First-principles data

| Crystal | Space group | System | Theory | Remark | Result |
|---|---|---|---|---|---|
| Si(111) with every top Si atom bearing a single Cl | - | etch step (*Si)SiCl3 + *Si-Cl → *Si-*Si + SiCl4(g), where the two that stay were already bonded before the step (SiCl4 leaving, with a neighbour's Cl; once the site has reacted with 2 HCl), 1.15 nm² supercell | HSE06-D3(BJ)//r²SCAN+rVV10 with a ωB97M-V cluster correction | r2SCAN+rVV10 missed its lab check on barriers; a better way to the gas may need less; includes the strain of a crowded layer | overall activation barrier including product desorption (maximum energy increase from any state to a subsequent one) 0.69 eV |
| a Si dangling bond (backed by three Si) near the interface of SiO2 on Si(001) (model 3) | - | 0.8 Å into the Si from interface 2, total charge +1, reaction: Si-H + H in a bond of the channel → bare Si + H2 | r2SCAN | one path at one site in one model; the H2 is bound to the site; the same calculation in HSE06 missed its lab check | barrier height for the reverse reaction 0.32 eV |
| a-Si3N4 | - | reaction Si-N + H2S → Si-SH + H-N of one molecule with one Si-N bond, minimum over the sampled bonds of this type | r²SCAN+rVV10 | this method missed its lab check on reaction energies; a learned potential made the glass; the attacked bond doesn't fully break | net reaction energy E_rxn (reference: molecule in vacuum and empty glass matrix, negative values favorable) 0.36 eV |
| bare GaN(10-10) | - | C atom (in C3H9Si; bonded to 3 H and Si; C-Si 1.91 Å) of the adsorbed product of the step SiMe3(NMe2) → SiMe3* + NMe2*, coverage 1.01 per nm² | HSE06 ΔSCF on r²SCAN+rVV10 geometries | its lab check passed, but had no case like this; the product may have lower forms | BE(C 1s) relative to E_vac of the surface prior to adsorption (single-line experimental calibration) 289.37 eV |
| hydroxylated m-ZrO2(-111) surface (4.5 bridging OH/nm²) | - | HfCl4 adsorbed on a full inhibitor layer of trimethoxy(propyl)silane (bound by Si(nPr)(OMe)3 + H* → SiC5H13O2* + CH4O; 2.3 per nm²), less one molecule per cell,, surface cell area 1.33 nm² | transition-state theory on rev-vdW-DF2//r²SCAN+rVV10 | not checked against measurements; with estimated vibrations | Arrhenius E_des for intact molecular desorption at 250 °C 2.61 eV; lg(k_des/s⁻¹), molecular desorption, T = 150 °C -13.8; lg(k_des/s⁻¹), molecular desorption, T = 250 °C -7.8; lg(k_des/s⁻¹), molecular desorption, T = 350 °C -3.8 |
| dried non-crystalline SiO2 featuring exposed, strained Si sites and free OH groups at an areal density of 1.4 nm⁻² | - | reaction O-H* + GeH4 → O-GeH3* + H2, A = 1.45 nm², P = 10 Pa | transition-state theory on ωB97M-V//r²SCAN+rVV10 | r2SCAN+rVV10 missed its lab check on sticking probabilities; one patch of a glass that a learned potential made; the slab has a lower form; with estimated vibrations | decadic logarithm of the rate coefficient in s⁻¹ for reaction out of the adsorbed state at 250 °C -7.9 |
| Pt/1H-TaS2 free-standing monolayer with one S2 double vacancy, both S atoms of a column removed (one Pt atom) | - | adatom at its binding site | rev-vdW-DF2 | - | QTAIM charge of Pt -0.84 e; site-projected moment of Pt (Hirshfeld scheme) 0.00 μB; net magnetic moment (spin) 0 μB; shortest Pt–Ta distance d_min 2.53 Å |
| amorphous In-Ga-Zn oxide (In:Ga:Zn = 1:3:2) | - | O atom (bonded to 2 Ga and 1 Zn; 2.55 Å from the defect) at an O vacancy holding one H (charge +1; as H on metal; the missing O was bonded to 2 In, 1 Ga and 1 Zn; nearest metals In at 2.1 Å, In at 2.2 Å, Ga at 2.2 Å, Zn at 2.6 Å and Zn at 3.6 Å) | HSE06 on r²SCAN geometries | such values missed their lab check; a learned potential made the glass | ¹⁷O quadrupole coupling C_Q (eQV_zz/h) -4.76 MHz |
| an O vacancy near the interface of monoclinic HfO2(001) on amorphous SiO2 | - | 5.9 Å into the monoclinic HfO2 from interface 1, total charge 0, reaction: among the atoms of the O vacancy + H2, a step that breaks Hf-H, Hf-H and Hf-H and forms Hf-H and Hf-H | r2SCAN | one path at one site in one model; a more direct path may be much lower; only H's modes are counted, with one too many at the saddle; not checked against measurements | forward-barrier shift from zero-point motion with hydrogen -0.057 eV; zero-point correction to the forward migration or reaction barrier for ²H -0.040 eV; ZPE correction to the reverse activation energy (H) -0.058 eV; ΔZPE of the reverse barrier with deuterium -0.041 eV; ΔE_ZPE (reaction, H) 0.001 eV; ΔE_ZPE (reaction, D) 0.001 eV |
| CHCHCHCCHCHO(ads) → CHCHCHCCHCO(ads) + H(ads) on the Ir(111) surface | - | - | rev-vdW-DF2 | - | C-H separation at the saddle point for the dissociating bond 1.34 Å; rigid-slab imaginary frequency at the first-order saddle point, given as a positive number 114 cm-1; net Bader charge of the adsorbate at the transition state -0.55 e; zero-point vibrational energy correction to the forward reaction barrier -0.10 eV |
| clean Ge(100)-p(2×2) surface with buckled dimers | - | etch step ClF3(g) → ClF2 (on 1 Ge) + F (on 1 Ge) (ClF3 breaking its Cl-F bond), cell area 1.28 nm² | RPBE//r²SCAN+rVV10 | not checked against measurements | energy of reaction (infinitely separated reactants to product) -4.38 eV |
| dissociation step MoO(OH)Br2(a) → MoOBr2(a) + OH(a) on the Si-terminated (10-11) slab of hexagonal MoSi2 | - | - | RPBE//rev-vdW-DF2 | - | energy barrier for the surface reaction from the adsorbed initial state 0.29 eV |
| amorphous gallium zinc oxide with an atomic Ga:Zn ratio of 2:1 | - | O atom (bonded to 3 Ga; 2.90 Å from the defect) at an O vacancy (charge 0; the missing O was bonded to 2 Ga and 2 Zn; nearest metals Ga at 1.4 Å, Ga at 1.6 Å, Zn at 2.1 Å, Zn at 2.6 Å and Ga at 3.4 Å) | LAK on r²SCAN geometries | such values missed their lab check; a learned potential made the glass | ¹⁷O quadrupole coupling C_Q (eQV_zz/h) 5.10 MHz |
| cyclic C(C(CH3)2)CHCHC(CH3)CHCH adsorbed on Ru(10-11) | - | - | RPBE//rev-vdW-DF2 | the same calculation in rev-vdW-DF2 missed its lab check | reaction energy of formation from gaseous CH4 and gaseous H2 9.68 eV |
| (110) surface of niobium carrying 7.3 F per nm² on the terrace | - | etch step *NbF3 + *F → NbF4(g) (the Nb is an adatom, and takes F from the terrace), 1.23 nm² supercell | r²SCAN+rVV10 | not checked against measurements; the open-shell product is less sure; the saddle may be that of another motion | overall activation barrier including product desorption (maximum energy increase from any state to a subsequent one) 3.40 eV |
| capacitor at V = 0 (film: wurtzite Al0.67Sc0.33N (0001), both electrodes: TiN (111) with Ti termination) | - | 8 cation planes thick, ordered alloy with zigzag chains of the rarer cation, rock-salt TiN strained to fit the film, abrupt single-domain model, with 2/3 N added for each outermost cation at its top interface, at the bottom electrode | r²SCAN+rVV10 | this method missed its lab check; the electrode is strained by up to 5.6%; an electrode reconstructed; includes any change in the interface's bonding | Φ_n(P away from electrode) − Φ_n(P toward electrode) -1.08 eV; change in electron Schottky barrier height on polarization reversal, scaled to a thick film (P away from minus toward the electrode) -1.04 eV; effective screening length -0.043 Å |
| copper dialuminide | I4/mcm, tetragonal | vacancy-mediated migration of Zr, Al sublattice, paired with V_Al, rich limits at the elemental references or the onset of spontaneous vacancy formation, other compounds not considered | PBEsol on r²SCAN geometries | the same calculation in r2SCAN missed its lab check; an upper bound; diffusion in real samples may be far faster | Q with thermal equilibrium vacancies (Cu-rich limit) 1.88 eV; Q with thermal equilibrium vacancies (Al-rich limit) 2.15 eV |
| amorphous InGaZnO_x (In/Ga/Zn molar ratio 2/1/1) | - | In atom (neighbours O at 2.09, 2.13, 2.15, 2.60 and 2.61 Å; nearest metal Zn at 3.04 Å; 2.01 Å from the defect) with the most spin in its sphere at an O vacancy (charge +1; the missing O was bonded to 2 In and 2 Zn; nearest metals Zn at 1.8 Å, Zn at 1.9 Å, In at 2.0 Å, In at 2.4 Å and Ga at 3.7 Å) | r2SCAN | not checked against measurements; a learned potential made the glass; it may ionize in a larger cell; this method's Ga and In couplings were 30 to 70% too small in two measured radicals; the isotropic part lacks core polarization; this form is never the stable one in HSE06 | isotropic hyperfine constant A_iso of ¹¹⁵In 1909 MHz; principal ¹¹⁵In hyperfine coupling constant of least magnitude 1871 MHz; intermediate-magnitude principal value of the ¹¹⁵In hyperfine tensor 1874 MHz; ¹¹⁵In HFCC (largest-magnitude principal component) 1983 MHz |
| the reaction CH3NH2* → CH2NH2* + H* on Mo(321) | - | - | harmonic transition-state theory on r²SCAN+rVV10//rev-vdW-DF2 | the same calculation in rev-vdW-DF2 missed its lab check on barriers | log10(k_f/s⁻¹) at 200 °C 6.9; log10(k_f/s⁻¹) at 300 °C 7.8; log10(k_f/s⁻¹) at 400 °C 8.4; log₁₀(k_−1/s⁻¹), reverse step, per site with θ = 1 for each reacting adsorbate, T = 300 °C -0.4; log10 of the fraction of gas-phase collisions with the surface that lead to reaction at 300 °C 0.0 |
| B4-type GaN with 25% of its cation sites occupied by Sc, columnar dopant ordering along the c axis | - | Ga36Sc12N48 supercell, zero stress | PBEsol | not checked against measurements | v_L along c at constant D 7.32 km s⁻¹ |
| clean C54-TiSi2(001) | - | HfCl4 adsorbed on a full inhibitor layer of (dimethylamino)trimethylsilane (bound by SiMe3(NMe2) → SiC3H9* + C2H6N*; 1.3 per nm²), less one molecule per cell,, surface cell area 1.57 nm² | r²SCAN+rVV10 | the slab has a lower form | shortest distance from the molecule's Cl to the surface's Ti 2.43 Å; shortest distance from the molecule's Hf to the surface's Si 2.61 Å; Δz of the precursor's Hf from the undisturbed layer's top heavy atom, positive above it -1.1 Å; q_Bader of the adsorbed molecule -0.87 e |
| polar Pca2₁ Hf0.5Zr0.5O2 with cation-site fractions of 3.12% Al and 3.12% Ta | - | zero external stress, random alloy modelled by one Hf15Zr15AlTaO64 SQS | r2SCAN | - | mean static relative permittivity at constant strain 24.2; static dielectric constant along the long a axis at fixed strain 20.5; static dielectric constant along b at fixed strain 26.4; polar-axis (c) static dielectric constant, strain-clamped 25.8 |
| H2O adsorbed on fluorinated anatase TiO2(101), with 5.2 terminal F and 5.2 bridging F per nm² | - | coverage 0.86 per nm², intact | r²SCAN+rVV10 | - | E_def,surf 0.84 eV; ΔE_def of the adsorbate 0.01 eV; adsorbate-surface interaction energy relative to the deformed fragments -1.24 eV; nonlocal dispersion contribution to the adsorption energy -0.13 eV; adsorption-induced change in zero-point energy 0.12 eV; highest harmonic wavenumber of the adsorbate 3793 cm-1 |
| LuTe3 | Cmcm | r2SCAN structure, axes a < c < b | HSE06 | without dispersion, so weakly bound layers or chains may lie too far apart | (ρ₀λ)_a, constant mean free path 13.7 ×10⁻¹⁶ Ω m²; resistivity–mean free path product for transport along b, constant-λ approximation 3570 ×10⁻¹⁶ Ω m²; resistivity–mean free path product for transport along c, constant-λ approximation 13.7 ×10⁻¹⁶ Ω m²; resistivity-mean free path product ρλ in the constant-λ approximation (from the orientationally averaged conductivity) 20.5 ×10⁻¹⁶ Ω m² |
| CH3C(ads) → CH2C(ads) + H(ads) on the Cu(111) surface | - | - | harmonic transition-state theory on rev-vdW-DF2 | this method missed its lab check on barriers | log10(k_f/s⁻¹) at 200 °C 1.5; log10(k_f/s⁻¹) at 300 °C 3.4; log10(k_f/s⁻¹) at 400 °C 4.7; log₁₀(k_−1/s⁻¹), reverse step, per site with θ = 1 for each reacting adsorbate, T = 300 °C 5.0 |
| the reaction SiCH3* + H* → CH4* + Si* on Si-terminated NbSi2(10-12) | - | - | RPBE//rev-vdW-DF2 | not checked against measurements | surface reaction energy ΔE, each adsorbate in its own cell 0.36 eV |
| Ru(chd)(CO)2 adsorbed on Al-terminated RuAl(100) | - | chd: 1,3-cyclohexadiene | optB88-vdW//rev-vdW-DF2 | the same calculation in rev-vdW-DF2 missed its lab check | E_f (vs. Ru(s), CH4(g), H2O(g), H2(g)) 7.28 eV |
| interstitial N at the coincidence interface of tetragonal MoSi2(110) with β-Si3N4(0001) | - | site of lowest segregation energy, one solute atom per 0.53 nm², near-coincidence match of 3:1 surface cells, in-plane rotation 29.9°, misfit accommodated by straining Si3N4 3.1% and 2.8% | r2SCAN | an idealized interface, with no sites tried inside the Si3N4 | shortest N–Si interatomic distance involving the solute 1.71 Å; shortest N–Mo interatomic distance involving the solute 2.23 Å; Bader charge on the N solute atom -2.16 e; volume of the Voronoi polyhedron around the N solute 11.0 Å³ |
| amorphous InGaZnO_x (In/Ga/Zn molar ratio 3/1/1) | - | O atom (bonded to 4 In; to 3 In and 1 Ga without the defect; 2.18 Å from the defect) at an O vacancy holding one H (charge -1; as H on metal; the missing O was bonded to 3 In and 1 Ga; nearest metals Ga at 1.4 Å, In at 2.0 Å, In at 2.5 Å, In at 3.6 Å and Ga at 3.9 Å) | r2SCAN | not checked against measurements; a learned potential made the glass; metals trap two of the electrons, and in HSE06 such forms are almost never as stable as charge +1; without the cell's charged background, about 0.2 eV higher per unit of positive charge; with the core hole its sign may differ | initial-state ΔBE(O 1s) vs. the O mean in the defect-free film -0.25 eV; ΔE_B(O 1s, initial state) with respect to the same site in the defect-free cell -0.24 eV |
| H-covered GaN(0001), with one Al atom in the nearest like top site that isn't bonded to the site | - | reaction H* + H* → H2(g) (recombinative desorption) at two neighbouring top atoms (Ga-H and Ga-H), H on three top atoms in four, 1.05 nm² cell | r²SCAN+rVV10 | this method missed its lab check on barriers | forward activation energy 2.54 eV; reverse reaction barrier relative to the adsorbed product state 0.38 eV |
| gaseous MoCl3I | - | name: trichloroiodomolybdenum | ωB97M-V//ωB97X-D3(BJ) | - | Mo 4d character of the excess-electron orbital in the relaxed anion 61 %; Cl 3p character of the excess-electron orbital in the relaxed anion 19 %; I 5p character of the excess-electron orbital in the relaxed anion 16 %; r_rms of the extra electron's orbital in the relaxed anion 1.9 Å |
| the aqueous cleavage of the Si-N bond of Si(OH)3-NHSiH3 (a cluster model of silicon nitride) by H2F3⁻ | - | 3 further explicit waters, etchant at 1 mol/L, associative path | B3LYP-D4/C-PCM | this method missed its lab check; ωB97M-V's Si-N barriers are far below those from measured etch rates | rise in G at 25 °C evaluated between the same two points as the ωB97M-V barrier 55.1 kJ mol⁻¹ |